formula	symmetry	functional	result
KCoS2	P-3m1	DFT-r2SCAN	E_hull 49 meV per atom; cohesive energy 3.67 eV per atom; density 3.65 g/cm³
magnesium iron oxide Mg2FeO4	#65	r2SCAN+U	stiffness coefficient c44 95.9 GPa; stiffness coefficient c55 75.4 GPa; stiffness coefficient c66 90.7 GPa